Computed values

unsaturated bond on a Ga atom bonded to three N atoms, close to the interface of SiO2 on the polar faces of Al0.25Ga0.75N, 0.6 Å into the Al0.25Ga0.75N from interface 1, the metal face, (0001), of Al0.25Ga0.75N against SiO2, total charge 0, reaction: among the atoms of Ga-H + H′2, a step that breaks Ga-H and H-H and forms Ga-O and H-H / RPBE (remark: one path at one site in one model; a more direct path may be much lower; the H2 is bound to the site; the products have a lower arrangement; not checked against measurements) / activation energy of the reverse reaction 0.09 eV
amorphous mixed oxide of indium, gallium and zinc in the atomic proportions 3:2:1, O atom (bonded to 2 In and 2 Ga; 2.69 Å from the defect) at an O vacancy (charge 0; the missing O was bonded to 2 In and 2 Ga; nearest metals Ga at 1.7 Å, Ga at 1.8 Å, In at 2.0 Å, In at 2.4 Å and In at 3.5 Å) / HSE06 on r2SCAN geometries (remark: such values missed their lab check; a learned potential made the glass; includes a lasting rearrangement of the glass) / ¹⁷O quadrupolar coupling constant C_Q -3.56 MHz
ordered Hf0.5Zr0.5O2 [#4], point defect Re(Zr), ordered alloy / HSE06 / nearest-neighbour Re–O distance, charge state +3 1.76 Å / off-center distance of the Re dopant, charge state +3 0.07 Å / nearest-neighbour Re–O distance, charge state +2 1.83 Å / off-center distance of the Re dopant, charge state +2 0.05 Å / nearest-neighbour Re–O distance, charge state +1 1.95 Å / off-center distance of the Re dopant, charge state +1 0.06 Å
amorphous Ga-Zn mixed oxide with a molar Ga-to-Zn ratio of 1:1, O atom (bonded to 1 Ga and 3 Zn; 3.11 Å from the defect) at an O vacancy (charge 0; the missing O was bonded to 1 Ga and 3 Zn; nearest metals Zn at 1.4 Å, Zn at 1.8 Å, Zn at 2.1 Å, Ga at 2.2 Å and Ga at 3.5 Å) / r²SCAN (remark: not checked against measurements; a learned potential made the glass; with the core hole its sign may differ) / O 1s BE shift (initial state only) vs. mean O BE of the defect-free film 0.26 eV / initial-state chemical shift of the O 1s XPS binding energy from the same atom's defect-free value 0.05 eV
amorphous In-Zn mixed oxide with a molar In-to-Zn ratio of 1:5, O atom (neighbours Zn at 2.00 Å (which has 4 O), Zn at 2.11 Å (4 O), In at 2.15 Å (6 O), In at 2.21 Å (5 O)), quenched sample no. 5, free of defects, convolved with a 1 eV broadening function, energies calibrated on the observed peak of ZnO / r2SCAN with a full core hole (remark: such values missed their lab check; a learned potential made the glass) / O K-edge absorption threshold (taken at a cross-section of 0.25 Mb) 531.45 eV / spectral centroid E_c of the oxygen K-edge absorption in the range 528 to 548 eV 538.16 eV / energy of the 1st of 3 peaks in the oxygen K-edge X-ray absorption spectrum 533.5 eV / energy position of oxygen K-edge XANES peak 2 of 3 535.5 eV / hν at O K-edge XAS peak 3 of 3 538.0 eV
Si(110) covered with hydrogen except at the reacting site, band of the Ge-H stretch of GeH bonded to Ge and two Si (one mode per cell) at the reacting site after the step BH3(g) → BH2* + H* (at two bonded surface atoms (bare Ge and bare Ge)), simulation cell of 1.3 nm² / rev-vdW-DF2 (remark: the product may have lower forms) / harmonic frequency 1976 cm^-1
amorphous In-Ga mixed oxide with a molar In-to-Ga ratio of 1:2, O atom (bonded to 2 In and 2 Ga; 3.54 Å from the defect) at an O vacancy with one H 2.7 Å away (charge -1; as H on metal; the missing O was bonded to 1 In and 2 Ga; the metals nearest to the vacant site are Ga at 0.8 Å, In at 2.3 Å, Ga at 2.8 Å, Ga at 3.2 Å and Ga at 3.5 Å) / r²SCAN (remark: such values missed their lab check; a learned potential made the glass; metals trap two of the electrons, and in HSE06 such forms are almost never as stable as charge +1) / ¹⁷O quadrupolar coupling constant C_Q -2.29 MHz / electric field gradient asymmetry parameter 0.86
amorphous In-Zn mixed oxide with a molar In-to-Zn ratio of 2:1, O atom (bonded to 3 In; 3.56 Å from the defect) at an O vacancy (charge +2; the missing O was bonded to 1 In and 3 Zn; nearest metals Zn at 1.8 Å, Zn at 2.0 Å, In at 2.7 Å, Zn at 2.7 Å and In at 3.3 Å) / r²SCAN (remark: such values missed their lab check; a learned potential made the glass) / ¹⁷O quadrupolar coupling constant C_Q 4.28 MHz / electric field gradient asymmetry parameter 0.53
beta-Ga2O3 [#12], Fe(Ga)-Cl(O), charge +1, spin 5/2, on the O site with 3 Ga at a mean 1.91 Å and the Ga site with 6 O at a mean 2.00 Å, about C1 symmetry, nucleus: Ga with 4 O at 1.83 to 1.86 Å, 3.38 Å from the atom with the most spin / HSE06 (remark: the isotropic part lacks core polarization) / ⁶⁹Ga isotropic hyperfine coupling 6.33 MHz / ⁶⁹Ga anisotropic hyperfine parameter b (A∥ = a + 2b) 0.84 MHz
bilayer of GaSe-type GaInTe2 (Te-Ga-In-Te from the bottom) on GaSe-type GaInTe2 (Te-In-Ga-Te from the bottom) sliding from AbbA BccB to AbbA CaaC stacking, stacking listed bottom to top, anions in uppercase / rev-vdW-DF2 (remark: the same calculation in r2SCAN+rVV10 missed its lab check; sensitive to the choice of valence shells) / shear DW width (FK model) 3.35 nm
amorphous form of In2O3, O atom (bonded to 4 In; 3.13 Å from the defect) (the higher in coupling of 2 such) at interstitial H (charge -1; as a hydroxyl; nearest metals In at 2.5 Å, In at 2.6 Å, In at 2.7 Å, In at 2.9 Å and In at 3.0 Å) / HSE06 on r2SCAN geometries (remark: such values missed their lab check; a learned potential made the glass; it may ionize in a larger cell; metals trap two of the electrons, and in HSE06 such forms are almost never as stable as charge +1) / ¹⁷O quadrupolar coupling constant C_Q -1.70 MHz
4H-SiC, F(C)-C(Si), hk pair with h on the Si sublattice and k on the C sublattice, net magnetic moment 1 μB when the charge is 0 and 0 μB when it is -1 / HSE06 (remark: such energies were too low in their lab check) / Franck-Condon photoionization energy for electron release from charge -1 0.89 eV / classical (Franck-Condon) emission energy for radiative hole capture at charge -1 2.25 eV
the reaction Al(CH3CH(CH2)CH3)2* + Ni(tmeda)Cl2* → Al(CH3CH(CH2)CH3)2Cl* + Ni(tmeda)Cl* on Al-terminated NiAl(100), tmeda: tetramethylethylenediamine / rev-vdW-DF2 (remark: this method puts whole depositions too far uphill) / surface reaction energy ΔE, each adsorbate in its own cell -0.10 eV
single Ge adatom on Ge(100)-(2×1), with one H on each dimer atom / rev-vdW-DF2 (remark: the same calculation in r2SCAN+rVV10 missed its lab check on barriers) / activation energy for adatom hopping along the easiest direction 1.020 eV / hopping barrier in the direction with the second-lowest diffusion barrier 1.306 eV
Pca2₁ Hf0.25Zr0.75O2 with 6.25% Al on cation sites, compensated by vacancies on 1.56% of O sites, zero pressure, single Zr23Hf7Al2O63 SQS realization, lowest switching path found with all atoms free to move independently, 32 f.u. / r2SCAN+rVV10 / volume per cation at the transition state 33.56 Å3 / calculated band gap (at the transition state) 4.04 eV
normal spinel MgAl2O4, vanadium substituting for Mg / HSE06 / nearest-neighbour V–O distance, charge state 0 2.00 Å / off-center distance of the V dopant, charge state 0 0.04 Å / nearest-neighbour V–O distance, charge state -1 1.96 Å / off-center distance of the V dopant, charge state -1 0.29 Å
TiN [Fm-3m], cleavage through a sheet of Mn on Ti sites in the (100) plane, 2.79 Mn per nm² or 1 per 4 primitive cells of the plane, neutral cell, cut between atomic planes 2.12 Å apart, with Ti and N outermost on both sides / r²SCAN / traction at a rigid opening displacement of 0.25 Å 27.1 GPa / traction at a rigid opening displacement of 0.38 Å 29.2 GPa / traction at a rigid opening displacement of 0.45 Å 28.9 GPa / traction at a rigid opening displacement of 0.65 Å 25.1 GPa / traction at a rigid opening displacement of 0.9 Å 18.2 GPa / traction at a rigid opening displacement of 1.4 Å 7.88 GPa
Si0.5Ge0.5(100)(2×1) surface with one hydrogen atom bonded to each end of every dimer, C atom (in C4H12NSi; bonded to 3 H and C; one of 2 alike) of the adsorbed product of the step Si-H* + SiH2(NEt2)2 → Si-SiH2(NEt2)* + HNEt2, at a coverage of 0.82/nm² / r2SCAN ΔSCF on r2SCAN+rVV10 geometries (remark: not checked against measurements; one random arrangement of the alloy; the product may have lower forms) / C 1s binding energy shift vs. C bonded to 3 H and C in gas-phase BDEAS -0.78 eV / initial-state part of the C 1s shift (relative to C bonded to 3 H and C in gaseous SiH2(NEt2)2) 0.35 eV / final-state (screening) part of the C 1s shift (relative to C bonded to 3 H and C in gaseous SiH2(NEt2)2) -1.13 eV
amorphous mixed oxide of indium, gallium and zinc in the atomic proportions 2:1:3, O atom (bonded to 2 In and 1 Ga at 1.87 to 2.21 Å), melt-quench model no. 6, without defects / HSE06 on r2SCAN geometries (remark: such values missed their lab check; a learned potential made the glass) / ¹⁷O quadrupolar coupling constant C_Q 5.17 MHz
ZnO(0001) (wurtzite, hydroxylated, 5.6 bridging OH/nm²), adsorbed product of the step O-H* + Sn(iPr)(NMe2)3 → O-Sn(iPr)(NMe2)2* + HNMe2, at a coverage of 0.92/nm² / r2SCAN on r2SCAN+rVV10 geometries (remark: the slab has an unscreened polarization field; the product may have lower forms) / adsorption-induced vacuum level shift ΔE_vac (relative to the surface without adsorbate) 0.40 eV
V_Ge near the interface of HfO2 over SiO2 on Si0.75Ge0.25(001) biaxially strained to Si, interface 4 (SiO2 at the lower (001) face of Si0.75Ge0.25), 7.3 Å into Si0.75Ge0.25, bonded to 1 Ge + 3 Si / TASK (remark: one site in one model; the defect moves or rebonds away from this site; not converged with the cell's size; the same calculation in HSE06 missed its lab check) / spacing of the (q/q−1) and (q+1/q) charge transition levels, U_eff = ε(q/q−1) − ε(q+1/q), at q = -1 0.36 eV
GaN(0001) with three F for every four top Ga atoms, reaction Ga* + F* + H2(g) → GaH* + HF(g) at a top Ga atom (originally bonded to 3 N and 3 F), cell area 1.40 nm² / ωB97M-V//r2SCAN+rVV10 (remark: not checked against measurements; the polar slab has an unscreened field) / ligand-uptake reaction energy 0.87 eV
tmeda adsorbed on Co/Si-terminated CoSi2(110), tmeda: tetramethylethylenediamine / optB88-vdW//rev-vdW-DF2 (remark: the same calculation in rev-vdW-DF2 missed its lab check on binding energies) / harmonic Gibbs free energy of adsorption at 10 Pa and 200 °C -0.03 eV / harmonic Gibbs free energy of adsorption at 10 Pa and 300 °C 0.27 eV / harmonic Gibbs free energy of adsorption at 10 Pa and 400 °C 0.58 eV
hydroxylated monoclinic ZrO2(-111), with 4.5 bridging OH per nm², C atom (bonded to 2 C and F) of intact adsorbed hexafluorobutadiene, coverage 0.75 per nm² / PBEsol ΔSCF on r2SCAN+rVV10 geometries (remark: not checked against measurements) / core-level C 1s binding-energy shift relative to C bonded to 2 C and F in gaseous C4F6 -2.38 eV
clean rutile TiO2(110) slab, ordered monolayer of the carboxylic acid C12H22O2 (R-COOH → RCOO* + H*, R = undec-10-enyl, H* on a surface anion), packing density 3.49 molecules/nm², 2 per supercell / r2SCAN+rVV10 on rev-vdW-DF2 geometries (remark: this kind of calculation missed its lab check; sensitive to the slab's thickness; such changes were mostly too negative; protons moved, so the layer isn't quite the equation's product) / coating-induced vacuum level shift without band bending -1.46 eV
reaction Ru(EtCp)* → Ru* + (EtCp)* on Al/Ru-terminated RuAl(110) / r2SCAN+rVV10//rev-vdW-DF2 (remark: the same calculation in rev-vdW-DF2 missed its lab check; DFT didn't follow the whole path; the slab's lower magnetic state isn't used) / E_a from the adsorbed reactant 2.20 eV
bare hexagonal La2O3(0001), band of the Mo-Cl stretch of Cl bonded to Mo (mixed with the La-O stretch of O bonded to La and Mo; one mode per cell) at the reacting site after the step MoO2Cl2 → MoO2Cl* + Cl*, 1.2 nm² cell / PBEsol (remark: not checked against measurements; the product may have lower forms; rough, from few k-points) / IR intensity per cell summed over both in-plane directions 0.0 km/mol
interstitial hydrogen in amorphous indium silicon zinc oxide (In:Si:Zn = 3:1:2) / DD-PBE0 (remark: a learned potential made the glass; not checked against measurements; some of its traps are shallow in r2SCAN, and may ionise in a larger cell) / standard deviation of the ε(+1/-1) transition level across defect sites 0.26 eV / spread (1σ) of the +1/-1 defect transition level over sites, once any downhill hop has occurred in each charge state 0.25 eV
substitutional chlorine impurity (Cl_O) in amorphous In-Ga-Zn-O of composition In:Ga:Zn = 10:1:1, on a threefold-coordinated O site with Ga (1.86, 1.87 Å) and Zn (1.97 Å) neighbors in the pristine host / HISS (remark: a learned potential made the glass; not checked against measurements; one site in one model) / Fermi level, counted upwards from the conduction band minimum, at which the ion takes two electrons and parts into a neutral O vacancy and a distant ion (charge +1) 1.49 eV
InAl3As4 [P-43m], Hf on Al's site, an ordered alloy / r2SCAN with HSE06 band edges + a polaron self-interaction correction (remark: such peaks were too low in GaN; this method missed its lab check on levels) / peak photon energy emitted if hole capture by the 0 charge state is radiative 1.50 eV
orthorhombic antipolar ZrO2 (space group No. 61, Pbca) containing lanthanum on 6.25% and tungsten on 3.12% of its cation sites, no applied stress, one SQS realization with cell contents Zr29La2WO64 / HSE06 on r2SCAN+rVV10 geometries (remark: not checked against measurements) / energy of the highest filled state with respect to the polar Pca2_1 phase's, with the anions as the alignment reference -0.06 eV / anion-aligned conduction band edge, with the polar Pca21 phase's conduction band edge as zero -0.08 eV
(101) surface of α-cristobalite SiO2 with 4.9 Q³ silanols/nm², band of the Si-O stretch of OH bonded to Si (one mode per cell) at the reacting site after the step O-SiMe3* + InMe3 → O-InMe2* + SiMe4 (earlier: SiMe3(NMe2) binds at O-H and loses NMe2 as HNMe2), simulation cell of 1.6 nm² / PBEsol (remark: another conformer than in r2SCAN+rVV10; the product may have lower forms) / mean length of the bonds involved in the stretch 1.638 Å